DFT results

Within MACE-MPA-0 (machine-learned potential), Br2 K1 Na3 O1 (#71) (remark: doubtful: the cell and its end members may not have kept one structure) is found to have a mixing enthalpy with respect to I4/mmm K4OBr2 and I4/mmm Na4OBr2 of 45.12 meV atom⁻¹.